First-principles data

Au5Ag, (100) film, about 14 Å thick ({111} on the underlying cubic axes) by DFT (PBEsol) → density of states within about 0.2 eV of the Fermi energy 0.280 states/eV per atom
BaIn4 (space group I4/mmm) by DFT (PBEsol) → density of states within about 0.2 eV of the Fermi energy 0.275 states/eV per atom
GeBiTe2 (space group R-3m), (11-20) facet, 4.1 Å film by DFT (PBEsol) (remark: doubtful) → density of states within about 0.2 eV of the Fermi energy 0.434 states/eV per atom
C38-type manganese aluminum germanide, (100) facet, 3.8 Å film by rVV10 → density of states within about 0.2 eV of the Fermi energy 0.852 states/eV per atom, spin polarization ratio near the Fermi energy -14.26 %, largest local spin magnetic moment μ_spin 2.673 μ_B
L10 CoNi (space group P4/mmm), (110) facet, 6.9 Å film by DFT (LDA) → density of states within about 0.2 eV of the Fermi energy 1.380 states/eV per atom, spin polarization ratio near the Fermi energy -73.05 %, largest local spin magnetic moment μ_spin 1.818 μ_B
Ni-Cu-Zn compound Ni2CuZn (space group Fm-3m), (110) facet, 8.1 Å film by DFT (PBE) (remark: doubtful) → density of states within about 0.2 eV of the Fermi energy 0.597 states/eV per atom
Fe-Co-Pd compound FeCoPd2 (space group Pmmm), (110) facet, 8.8 Å film by DFT (LDA) → density of states within about 0.2 eV of the Fermi energy 1.113 states/eV per atom, spin polarization ratio near the Fermi energy -73.82 %, largest local spin magnetic moment μ_spin 2.987 μ_B
WC-type molybdenum monophosphide, (11-20) facet, 8.0 Å film by DFT (PBE) → density of states within about 0.2 eV of the Fermi energy 0.890 states/eV per atom
TiMoN (space group I-4m2), (100) surface, 6.4 Å film by DFT (LDA) → density of states within about 0.2 eV of the Fermi energy 0.887 states/eV per atom
VHfS4 (vanadium hafnium sulfide) (space group P2/m), two-dimensional (2D) nanosheet, 2 layers by r2SCAN+rVV10 → density of states within about 0.2 eV of the Fermi energy 0.295 states/eV per atom, spin polarization ratio near the Fermi energy 92.02 %, largest local spin magnetic moment μ_spin 1.130 μ_B
Ta2VC3 (tantalum vanadium carbide) (space group Immm) by DFT (r2SCAN) → density of states within about 0.2 eV of the Fermi energy 0.426 states/eV per atom
CuZnS2 (copper zinc sulfide) (space group P3m1), (11-20) facet, 3.7 Å film by DFT (PBE) → density of states within about 0.2 eV of the Fermi energy 0.758 states/eV per atom